DFT results

Rh2InP2 in No. 139, face: (0 0 1) by r2SCAN+rVV10 → area-weighted mean surface energy from the Wulff construction 0.66 J m⁻², dominant facet family's share of the equilibrium crystal shape (ECS) area 52 %, flatness of the crystal's equilibrium form 3.09, elongation of the Wulff shape 1, Wadell sphericity of the Wulff polyhedron 0.77, {001} Wulff area fraction 52 %
BiRh3O6 in No. 12 by DFT (r2SCAN) → area-weighted mean surface energy from the Wulff construction 1.02 J m⁻², dominant facet family's share of the equilibrium crystal shape (ECS) area 26 %, flatness of the crystal's equilibrium form 1.71, elongation of the Wulff shape 1.03, Wadell sphericity of the Wulff polyhedron 0.88, energy of formation for a particle 5 nanometres in size -0.796 eV/atom
ZnAs2O4 in No. 135 by r2SCAN+rVV10 → area-weighted mean surface energy from the Wulff construction 0.49 J m⁻², dominant facet family's share of the equilibrium crystal shape (ECS) area 53 %, flatness of the crystal's equilibrium form 1, elongation of the Wulff shape 1.57, Wadell sphericity of the Wulff polyhedron 0.88, energy of formation for a particle 5 nanometres in size -1.359 eV/atom
Tl2Ti2O5 in No. 55 by DFT (r2SCAN) → area-weighted mean surface energy from the Wulff construction 0.31 J m⁻², dominant facet family's share of the equilibrium crystal shape (ECS) area 66 %, flatness of the crystal's equilibrium form 1.65, elongation of the Wulff shape 1.22, Wadell sphericity of the Wulff polyhedron 0.82, energy of formation for a particle 5 nanometres in size -2.335 eV/atom
BaScSn in No. 129 by r2SCAN+rVV10 → area-weighted mean surface energy from the Wulff construction 0.59 J m⁻², dominant facet family's share of the equilibrium crystal shape (ECS) area 48 %, flatness of the crystal's equilibrium form 2.2, elongation of the Wulff shape 1, Wadell sphericity of the Wulff polyhedron 0.83, energy of formation for a particle 5 nanometres in size -0.538 eV/atom
CsSc12As6Te9 in No. 189 by r2SCAN+rVV10 → area-weighted mean surface energy from the Wulff construction 0.40 J m⁻², dominant facet family's share of the equilibrium crystal shape (ECS) area 64 %, flatness of the crystal's equilibrium form 3.23, elongation of the Wulff shape 1, energy of formation for a particle 5 nanometres in size -1.362 eV/atom
YSe2 in P4/nmm by DFT (r2SCAN) → area-weighted mean surface energy from the Wulff construction 0.45 J m⁻², flatness of the crystal's equilibrium form 1, elongation of the Wulff shape 1.14, Wadell sphericity of the Wulff polyhedron 0.87, energy of formation for a particle 5 nanometres in size -1.700 eV/atom
Cs3Bi2Ta3O12 in No. 12 by r2SCAN+rVV10 → area-weighted mean surface energy from the Wulff construction 0.28 J m⁻², dominant facet family's share of the equilibrium crystal shape (ECS) area 69 %, flatness of the crystal's equilibrium form 3.94, elongation of the Wulff shape 1.2, Wadell sphericity of the Wulff polyhedron 0.63, energy of formation for a particle 5 nanometres in size -2.384 eV/atom
AcThRh2 in No. 59 by DFT (r2SCAN) → area-weighted mean surface energy from the Wulff construction 0.82 J m⁻², dominant facet family's share of the equilibrium crystal shape (ECS) area 38 %, flatness of the crystal's equilibrium form 1.7, elongation of the Wulff shape 1.02, Wadell sphericity of the Wulff polyhedron 0.87, energy of formation for a particle 5 nanometres in size -0.680 eV/atom
CsIr10Zn4Al4As2 in No. 123 by DFT (r2SCAN) → area-weighted mean surface energy from the Wulff construction 0.76 J m⁻², dominant facet family's share of the equilibrium crystal shape (ECS) area 70 %, flatness of the crystal's equilibrium form 4.75, elongation of the Wulff shape 1, Wadell sphericity of the Wulff polyhedron 0.63, energy of formation for a particle 5 nanometres in size -0.439 eV/atom
double perovskite Ba2YSbO6 in Fm-3m by DFT (r2SCAN) → area-weighted mean surface energy from the Wulff construction 1.28 J m⁻², flatness of the crystal's equilibrium form 1, elongation of the Wulff shape 1, Wadell sphericity of the Wulff polyhedron 0.92, energy of formation for a particle 5 nanometres in size -2.797 eV/atom
CsNi12CuZn9As2 in No. 123 by DFT-PBEsol → area-weighted mean surface energy from the Wulff construction 0.64 J m⁻², dominant facet family's share of the equilibrium crystal shape (ECS) area 72 %, flatness of the crystal's equilibrium form 5.02, elongation of the Wulff shape 1, Wadell sphericity of the Wulff polyhedron 0.62, energy of formation for a particle 5 nanometres in size -0.162 eV/atom
Ba5Ru8O24(O2)2 in C2/m by DFT (r2SCAN) → area-weighted mean surface energy from the Wulff construction 0.44 J m⁻², dominant facet family's share of the equilibrium crystal shape (ECS) area 61 %, flatness of the crystal's equilibrium form 3.29, elongation of the Wulff shape 1, energy of formation for a particle 5 nanometres in size -1.533 eV/atom
Na2Li2Mg2Sn6B9N9Se16 in No. 187 by r2SCAN+rVV10 → area-weighted mean surface energy from the Wulff construction 0.36 J m⁻², dominant facet family's share of the equilibrium crystal shape (ECS) area 78 %, flatness of the crystal's equilibrium form 7.03, elongation of the Wulff shape 1, Wadell sphericity of the Wulff polyhedron 0.53, energy of formation for a particle 5 nanometres in size -0.922 eV/atom
Y4Si2O7S3 in I41/amd, face: (0 0 1) by DFT (r2SCAN) → area-weighted mean surface energy from the Wulff construction 1.02 J m⁻², dominant facet family's share of the equilibrium crystal shape (ECS) area 53 %, flatness of the crystal's equilibrium form 1.4, elongation of the Wulff shape 1, Wadell sphericity of the Wulff polyhedron 0.92, energy of formation for a particle 5 nanometres in size -3.050 eV/atom
BaB4N5H in No. 62 by DFT (r2SCAN) → area-weighted mean surface energy from the Wulff construction 0.66 J m⁻², dominant facet family's share of the equilibrium crystal shape (ECS) area 49 %, flatness of the crystal's equilibrium form 1.28, elongation of the Wulff shape 3.75, Wadell sphericity of the Wulff polyhedron 0.71, energy of formation for a particle 5 nanometres in size -1.109 eV/atom
A-type Gd2O3 by DFT (r2SCAN) → area-weighted mean surface energy from the Wulff construction 1.00 J m⁻², dominant facet family's share of the equilibrium crystal shape (ECS) area 62 %, flatness of the crystal's equilibrium form 1.12, elongation of the Wulff shape 1, Wadell sphericity of the Wulff polyhedron 0.90, energy of formation for a particle 5 nanometres in size -3.574 eV/atom
Ti5Hg3B4CN in No. 156 by DFT-PBEsol → area-weighted mean surface energy from the Wulff construction 1.13 J m⁻², dominant facet family's share of the equilibrium crystal shape (ECS) area 64 %, flatness of the crystal's equilibrium form 3.56, elongation of the Wulff shape 1, Wadell sphericity of the Wulff polyhedron 0.70, energy of formation for a particle 5 nanometres in size -0.790 eV/atom
Ni4Zn3Pb in No. 129 by DFT (r2SCAN) → area-weighted mean surface energy from the Wulff construction 0.53 J m⁻², dominant facet family's share of the equilibrium crystal shape (ECS) area 75 %, flatness of the crystal's equilibrium form 5.72, elongation of the Wulff shape 1, Wadell sphericity of the Wulff polyhedron 0.59, energy of formation for a particle 5 nanometres in size -0.019 eV/atom
CsLiTe in No. 129 by r2SCAN+rVV10 → area-weighted mean surface energy from the Wulff construction 0.27 J m⁻², dominant facet family's share of the equilibrium crystal shape (ECS) area 42 %, flatness of the crystal's equilibrium form 1.83, elongation of the Wulff shape 1, Wadell sphericity of the Wulff polyhedron 0.87, energy of formation for a particle 5 nanometres in size -1.190 eV/atom
Zr3InC2 MAX phase by DFT (r2SCAN) → area-weighted mean surface energy from the Wulff construction 1.92 J m⁻², dominant facet family's share of the equilibrium crystal shape (ECS) area 38 %, flatness of the crystal's equilibrium form 1.01, elongation of the Wulff shape 1, Wadell sphericity of the Wulff polyhedron 0.91, energy of formation for a particle 5 nanometres in size -0.654 eV/atom
TlTi5O4Te2 in No. 123 by DFT (r2SCAN) → area-weighted mean surface energy from the Wulff construction 0.38 J m⁻², dominant facet family's share of the equilibrium crystal shape (ECS) area 67 %, flatness of the crystal's equilibrium form 4.42, elongation of the Wulff shape 1, energy of formation for a particle 5 nanometres in size -1.987 eV/atom
Y23Ir20 in No. 164 by DFT (r2SCAN) → area-weighted mean surface energy from the Wulff construction 1.12 J m⁻², dominant facet family's share of the equilibrium crystal shape (ECS) area 50 %, flatness of the crystal's equilibrium form 1.84, Wadell sphericity of the Wulff polyhedron 0.83, energy of formation for a particle 5 nanometres in size -0.630 eV/atom
TiNbHgB3 in No. 164 by DFT (r2SCAN) → area-weighted mean surface energy from the Wulff construction 1.15 J m⁻², dominant facet family's share of the equilibrium crystal shape (ECS) area 65 %, flatness of the crystal's equilibrium form 3.86, elongation of the Wulff shape 1, Wadell sphericity of the Wulff polyhedron 0.69, energy of formation for a particle 5 nanometres in size -0.586 eV/atom